Cu2Al [#11] by PBEsol → calculated E_gap 0.0 eV